First-principles data

Zn substituting for Al at the coincidence interface of Al-terminated θ-CuAl2(001) with two sheets of graphene, lowest-energy configuration, one solute atom per 1.08 nm² of interface, 3:20 surface-cell coincidence, in-plane rotation of 15°, in-plane strains of 3.5% and -0.4% in the graphene
functional: r²SCAN+rVV10
remark: an idealized interface, with no sites tried inside the graphene
solute-to-nearest-Cu distance for the Zn solute: 2.48 angstrom
solute-to-nearest-Al distance for the Zn solute: 2.54 angstrom
atomic volume of the Zn solute (Voronoi): 20.1 Å^3